DFT results

When a neutral vacant Te site (site 1 of 3) in TaZrSeTe3 (space group #156) (24 atoms per supercell) is calculated with DFT (LDA), the near-Fermi-level density of states (DOS, window half-width ≈ 0.4 eV) is 0.390 states/eV per atom.

When Al2Cu2PtRhTi2 (space group #115) is calculated with HSEsol, the near-Fermi-level density of states (DOS, window half-width ≈ 0.4 eV) is 0.427 states/eV per atom.